{"formula": "bare TiN(100)", "case": "surface Ti atom (bonded to 5 N, and to C of the adsorbate; level with the adsorbate-free surface's top heavy atom) beside intact adsorbed acetone, coverage 0.86 per nm²", "xc": "r2SCAN+rVV10", "shortest Ti–N bond [angstrom]": 2.12, "distance from Ti to its farthest bonded N neighbor [angstrom]": 2.18, "Ti(surface)-C(adsorbate) bond distance [angstrom]": 2.26}